At the SCAN+rVV10 level, a substitutional Cl impurity at the O site (site 2 of 3) in BaNbP2O8 (C2/m) (1 in every 24 substituted) (remark: doubtful: it includes the strain energy of another functional's geometry) shows a ΔE_sub of 3.97 eV.